First-principles data

Y₂Hf₂Ir₃ (#166) by r²SCAN -> density of states at the Fermi level with spin-orbit coupling 0.31 per eV per atom, cohesive energy including spin-orbit coupling 6.59 eV atom⁻¹
Ca₄Cu₅Sn₃ (#8) by r²SCAN -> density of states at the Fermi level with spin-orbit coupling 0.29 per eV per atom
SrCaSb₂As₂ (#6) by r²SCAN+rVV10 -> density of states at the Fermi level with spin-orbit coupling 0.27 per eV per atom
BaPt2InSn (P4/nmm) by r²SCAN -> density of states at the Fermi level with spin-orbit coupling 0.42 per eV per atom